First-principles data

Compound  Symmetry  Functional  Average Bader volume of Fr [Å^3]  Average Bader volume of Co [Å^3]  Average Bader volume of O [Å^3]
Fr3CoO3  P21/m, monoclinic  r2SCAN+U+rVV10  38.0  14.2  18.4